Simulation summary

| Crystal | Space group | Case | Theory | Remark | Result |
|---|---|---|---|---|---|
| TiGeO4 | Pmmm | - | hybrid DFT (HSE06) | - | calculated smallest direct band-gap energy E$_{g}$,dir 3.11 eV; calculated band gap in the presence of spin-orbit coupling 3.11 eV |
| CuTa3O8 | P21/c | - | r2SCANh | - | magnetic moment per atom 0.00 Bohr magnetons per atom |
| B$_{4}$NbY | #191 | - | DFT (r2SCAN) | - | atomic volume 10.5 A^3/atom |
| Tm4S3 | R-3m | - | DFT (r2SCAN) | - | Allen-Dynes logarithmic average frequency ω$_{ln}$ calculated with the r2SCAN functional 12.1 meV; λ$_{L}$ (clean limit, r2SCAN) 88 nm; r2SCAN superconducting coherence length in the clean limit 1923 nm; λ⟨ω²⟩ (r2SCAN) 121 meV² |
| AsIr$_{2}$(110) surface | #225 | - | DFT (r2SCAN) | - | electron work function 4.92 eV |
| Al$_{4}$Ga$_{2}$MgN$_{8}$Si | #6 | - | r2SCAN+rVV10 | - | crystal density 4.01 g/cm³; E$_{compound}$ − E$_{competing}$ phases 57 meV per atom; cohesive energy per atom 5.44 eV/atom |
| Nd$_{2}$SbTe$_{5}$ | #38 | - | DFT (r2SCAN) | - | transport spin polarisation P$_{t}$ (negative for minority spin) 0.00 %; ω$_{p}$,min over all directions 0.96 eV; free-carrier plasma frequency along the direction where it is highest 5.42 eV; ρ × λ 25.2 10⁻¹⁶ Ω m²; product of bulk resistivity and mean free path along the most favourable axis 16.9 10⁻¹⁶ Ω m²; resistivity–mean free path product along the least favorable axis 161.8 10⁻¹⁶ Ω m² |
| Ca$_{2}$GaIn$_{2}$O$_{8}$Sc | #12 | - | hybrid DFT (HSE06) | - | atomic volume 13.3 A^3/atom |
| AuBCaPt$_{2}$ | #99 | - | first-order quasi-harmonic phonons in HSE06 (with r2SCAN's k-mesh correction) | - | HSE06 equilibrium volume at room temperature with phonon contributions 16.36 A^3/atom; HSE06 share of the thermal expansion from γ > 0 modes offset by γ < 0 modes at room temperature 0.00 % |
| ClIN$_{2}$Ti$_{2}$ | #51 | - | r2SCAN+rVV10 | - | magnetic moment per atom 0.00 Bohr magnetons per atom |
| F$_{7}$OP | #1 | - | r2SCANh | - | calculated smallest direct band-gap energy E$_{g}$,dir 5.78 eV; crystal density 2.18 g/cm³; E$_{compound}$ − E$_{competing}$ phases 37 meV per atom |
| CaTiNiPtBi2 | I212121 | (101) surface, no spin | DFT (r2SCAN) | - | surface energy per unit area 1.08 J/m^2 |
| KYSnS4 | P21 | - | HSEsol | without LO-TO splitting | maximum zone-center phonon frequency (no LO-TO splitting) 404 cm⁻¹ |
| GdN$_{2}$Sc | #166 | - | DFT (r2SCAN) | - | atomic volume 13.3 A^3/atom |
| BeNaP | #129 | - | DFT (r2SCAN) | - | shear modulus μ 41 GPa; Young's modulus of elasticity 98 GPa |
| Br$_{7}$Cs$_{3}$S$_{2}$Ti$_{2}$ | #63 | - | DFT (r2SCAN) | - | calculated band-gap energy 1.49 eV |